According to scalar-relativistic r²SCAN, an isolated pair of neutral Be and Mg atoms (lowest electronic state found, the interaction energy over the bare nuclei's repulsion) (remark: not checked against measurements) has a screening function at an interatomic distance of 1.2 Å of 0.0203, a screening function at an interatomic distance of 1.3 Å of 0.0171, a screening function at an interatomic distance of 1.4 Å of 0.0145, a screening function at an interatomic distance of 1.5 Å of 0.0122, a screening function at an interatomic distance of 1.6 Å of 0.00967 and a screening function at an interatomic distance of 1.8 Å of 0.00570.
According to HSE, the O–W complex (O$_{\mathrm{i}}$–W$_{\mathrm{Hf}}$) in monoclinic HfO$_{2}$ [#14] (lowest-energy configuration for each charge state) (remark: not checked against measurements) has a formation energy change ΔE$_{form}$ of the defect in charge state 0 for a -1.5% hydrostatic change in cell volume of -84 meV, a formation energy change ΔE$_{form}$ of the defect in charge state 0 for a +1.5% hydrostatic change in cell volume of 82 meV, a change in defect formation energy at -2% biaxial strain in the (001) plane for charge state 0 of -300 meV, a change in defect formation energy at +2% biaxial strain in the (001) plane for charge state 0 of 234 meV, a strain-induced shift in formation energy for charge state q = 0, uniaxial stress along [100], ε = -1% of -100 meV and a strain-induced shift in formation energy for charge state q = 0, uniaxial stress along [100], ε = +1% of 107 meV.
According to HSE06-D3(BJ)//r²SCAN+rVV10, the reaction BH3(g) + H* → BH2* + H2(g) (exchange with a surface group; the two bonds swap partners) at a surface Si atom on H-passivated Si(110) (cell cross-section 1.25 nm² parallel to the surface) (remark: not checked against measurements; a higher saddle may lie on the way; no saddle was found) has a ΔE‡ (from the adsorbed state) of 0.94 eV.
According to RPBE, a threefold-coordinated Si atom (O_3≡Si•) near the interface of SiO$_{2}$ on Si(001) (model 3) (3.6 Å into the amorphous SiO2 from interface 2, total charge 0, reaction: Si• + HF → Si-F + H) (remark: one path at one site in one model; the released atom ends up bonded, not free; not checked against measurements) has a forward reaction barrier of 0.92 eV.
According to optB88-vdW//rev-vdW-DF2, Al(CH3CH(CH2)CH3)3F adsorbed on Al-terminated RuAl(100) (remark: the same calculation in rev-vdW-DF2 missed its lab check) has a ΔE$_{f}$ [Al(s), CH$_{4}$(g), HF(g), H$_{2}$(g) reference] of 3.15 eV.
At the HSE06 on r²SCAN geometries level, an O atom (bonded to 2 In and 2 Zn; 3.39 Å from the defect) at an O vacancy holding one H (charge +1; as H on metal; the missing O was bonded to 3 In and 1 Zn; nearest metals In at 1.9 Å, Zn at 2.0 Å, In at 2.5 Å, In at 3.1 Å and Zn at 3.5 Å) in a-In–Ga–Zn–O with cation ratio In:Ga:Zn = 4:2:3 (remark: such values missed their lab check; a learned potential made the glass) shows a ¹⁷O NMR quadrupolar coupling parameter C_Q of -2.33 MHz.
At the PBE0-D3(BJ) level, gaseous Al(CH3CH(CH2)CH3)I2 shows a μ of 2.19 D, an orbital energy of the HOMO, ε$_{HOMO}$ of -7.56 eV, a calculated HOMO-LUMO gap of 6.17 eV, a vibrational energy at 0 K of 323.4 kJ/mol and a standard molar entropy at 298 K of 455 J/(mol K).
According to HSE, an O interstitial in A-type La$_{2}$O$_{3}$ (charge +1, spin 1/2, about Ci symmetry, nucleus: La with 7 O at 2.29 to 2.73 Å, 2.58 Å from the atom with the most spin, mean of 2 alike) (remark: this charge is never the stable one; the isotropic part lacks core polarization) has a lanthanum-139 principal hyperfine constant closest to zero of -3.25 MHz, a lanthanum-139 principal hyperfine constant A$_{2}$ (second largest in magnitude) of -8.49 MHz and an eigenvalue of the ¹³⁹La hyperfine interaction tensor with the largest absolute value of -8.93 MHz.
According to HSE06 on r²SCAN geometries, the F-43m phase of InP with C-for-P substitution at 6.25% of the P positions (doping level 1.2×10²¹ cm⁻³) (periodic dopant array, charge state q = 0, cell fixed to the undoped r2SCAN+rVV10 lattice, no SOC) (remark: not checked against measurements) has an E$_{V}$(doped) − E$_{V}$(undoped) with the host cores aligned of 0.110 eV, a valence-band-edge spectral weight after doping of 98 %, a carbon character of the valence band edge of 5.0 %, a CBM energy of the doped crystal relative to the pristine CBM, after alignment at the host cores of -0.113 eV, a CBM spectral weight of 96 % and a C contribution to the conduction band minimum of 4.2 %.
According to r²SCAN+rVV10, the reaction Mo(NtBu)2(NMe2)2 → Mo(NtBu)(NMe2)2* + NtBu* (Mo(NtBu)2(NMe2)2 = bis(tert-butylimido)bis(dimethylamido)molybdenum) at a full inhibitor layer of acetic acid (bound by AcOH → C2H3O* + O* + ½ H2; 3.9 per nm²), less one molecule per cell, on bare Mo(110) (1.54 nm² cell) (remark: not checked against measurements; the inhibitors move aside, over an unknown barrier) has a reaction energy from the separated reactants to the adsorbed products of -1.57 eV.
According to DD-r²SCAN, W in an interstitial position in wurtzite GaN [#186] (N↑ − N↓ equivalent to 0 μB at q = +6 and 1 μB at q = +5, higher-lying local minimum at q = +5) (remark: the same atoms are lower as another defect; an unsure charge correction) has a (6+/5+) transition level above the valence band of 0.49 eV and a (6+/5+) transition level below the conduction band of 3.20 eV.
At the LC-ωPBE-D3(BJ)/SMD//B3LYP-D4 with no outer waters level, the reaction of [Fe(H$_{2}$O)$_{6}$]³⁺ with C$_{2}$H$_{2}$N$_{3}$⁻ in water to give [Fe(C$_{2}$H$_{3}$N$_{3}$)(OH)(H$_{2}$O)$_{4}$]²⁺ and H$_{2}$O (ligand, in any protonation state: 1,2,4-triazole) (remark: the same calculation in ωB97M-V/SMD missed its lab check; the method's mean absolute error on like measurements is 8.8 log units) shows a base-10 logarithm of the binding constant K at 25 °C of 25.9.
According to ωB97M-V/SMD//B3LYP-D4, the aqueous cleavage of the Hf-O bond of Hf(OH)3-OY(OH)2(H2O) (a cluster model of doped or mixed HfO2) by HF (pathway with the entering group first bound to the metal, at 1 M etchant with 3 more explicit waters) (remark: this method missed its lab check; includes the metal's uptake of water; the metal may hold too few waters; forms with a further bridge, which can be much lower, were left out) has an electronic energy ΔE of the prereaction complex referenced to the free reactants of -192.8 kJ/mol, an electronic energy of TS1 (Hf–F bond formation) relative to the isolated reactants of -177.4 kJ/mol, an electronic energy ΔE of the intact-bond intermediate with a new non-aqua ligand on the metal, measured from the isolated reactants of -224.9 kJ/mol, an electronic energy of TS2 (Hf-O bond cleavage) relative to the separated reactants of -164.2 kJ/mol and an electronic energy of the post-reaction complex with respect to the separated reactants of -180.3 kJ/mol.
According to RPBE, P substituting for Si at the Σ5 (210)[001] symmetric tilt grain boundary in fluorite NiSi2 (one solute atom per 1.30 nm²) (remark: not checked against measurements) has an E$_{seg}$,min (from a substitutional site in bulk NiSi$_{2}$, negative if bound) of -0.67 eV.
According to ωB97M-V/SMD//B3LYP-D4, the third transition state in the aqueous cleavage of the Si-O bond of Si-OH at a corner of the cage Si4O6, whose other corners bear H (a cluster model of SiO2) by HF with H3O⁺ (3 further explicit waters, etchant at 1 mol/L, its parts already together, associative path; at this point: Si-O breaks) has a Si-O Wiberg bond order (bond to the leaving group) of 0.18, an IAO atomic charge at the Si centre of 1.96 e and a q$_{IAO}$(leaving O) of -0.70 e.
At the r²SCAN + Boltzmann transport (3- and 4-phonon scattering) level, cubic BAs (remark: only informally compared with measurements) shows a lattice thermal conductivity at room temperature without isotope scattering of 1710 W m⁻¹ K⁻¹.
At the GGA-PBEsol level, the band of the rock of CH3 bonded to N (mixed with the skeletal bend at N bonded to two C and two Ru; Hf-N stretch of N bonded to two C and Hf; the 4th highest in wavenumber of 4 such; 2 modes per cell) at the reacting site after the step Hf(NMe2)4 → Hf(NMe2)3* + NMe2* on bare Ru(0001) (1.0 nm² cell) (remark: such values missed their lab check in r2SCAN+rVV10; the product may have lower forms) shows an intensity-weighted average harmonic wavenumber of 502 cm⁻¹.
At the LAK on r²SCAN geometries level, an O atom (bonded to 3 In and 1 Zn; 2.53 Å from the defect) at an O vacancy holding one H (charge -1; as H on metal; the missing O was bonded to 3 In and 1 Zn; nearest metals Zn at 1.7 Å, In at 2.0 Å, In at 2.3 Å, In at 2.3 Å and Zn at 3.0 Å) in amorphous InGaZnO4 (remark: such values missed their lab check; a learned potential made the glass; it may ionize in a larger cell; metals trap two of the electrons, and in HSE06 such forms are almost never as stable as charge +1; the sign means little, as η is near 1) shows a ¹⁷O NMR quadrupolar coupling parameter C_Q of 1.67 MHz.
At the B3LYP-D4/C-PCM level, the third transition state in the aqueous cleavage of the Si-N bond of SiF3-NHSiH3 (a cluster model of silicon nitride) by F⁻ with NH4⁺ (3 further explicit waters, etchant at 1 mol/L, its parts already together, associative path; at this point: H transfer) shows a distance between the central Si and the leaving N of 1.865 Å and an imag. freq. (abs. value) of 1088 cm⁻¹.
At the r²SCAN level, an O atom (bonded to 3 In and 1 Ga at 1.97 to 2.20 Å) in a-In–Ga–Zn–O with cation ratio In:Ga:Zn = 10:1:1 (defect-free quenched configuration #3) (remark: such values missed their lab check; a learned potential made the glass; the sign means little, as η is near 1) shows a ¹⁷O NMR quadrupolar coupling parameter C_Q of -1.49 MHz and an electric field gradient asymmetry parameter of 0.91.
According to r²SCAN + Boltzmann transport with a constant relaxation time, WNiP [#189] (geometry optimized at the r²SCAN level) (remark: this method missed its lab check on Hall coefficients for a constant mean free path) has an ordinary low-field Hall coefficient R$_{H}$ for B ∥ a at 295 K (negative for electrons) of -9.14 ×10⁻¹⁰ m³/C, an initial slope dρ_H/dB of the ordinary Hall resistivity at 295 K for B ∥ c (negative if electron-like) of -9.73 ×10⁻¹⁰ m³/C and an orientation-averaged normal Hall coefficient at 295 K (low field, negative for n-type conduction) of -9.33 ×10⁻¹⁰ m³/C.
At the HSE06 ΔSCF on r²SCAN geometries level, an In atom (with a share of the trapped electrons; neighbours O at 2.13, 2.20, 2.21 and 2.32 Å; nearest metal Ga at 2.70 Å; 2.87 Å from the defect) at interstitial H (charge -1; as a hydroxyl; nearest metals Zn at 2.5 Å, Ga at 2.6 Å, In at 2.8 Å, In at 2.9 Å and In at 3.0 Å) in a-In–Ga–Zn–O with cation ratio In:Ga:Zn = 2:3:1 (remark: not checked against measurements; a learned potential made the glass; metals trap two of the electrons, and in HSE06 such forms are almost never as stable as charge +1; includes a lasting rearrangement of the glass; without the cell's charged background, about 0.2 eV higher per unit of positive charge) shows an In 3d binding energy relative to the average for indium in the defect-free film of -0.53 eV.
According to ωB97X-D3(BJ), gaseous Au(NH3) (name: amminegold) has a gold–nitrogen distance of 2.327 Å.
According to r²SCAN+rVV10//rev-vdW-DF2, the (001) face of NiSi [#62] (outer planes as cut: Si/Si/Ni/Ni at depths of 0.0/0.9/1.5/2.2 Å, axes: 5.2 × 3.4 × 5.6 Å) (remark: not checked against measurements) has a surface energy per unit area (at mid-range chemical potentials) of 2.35 J m-2.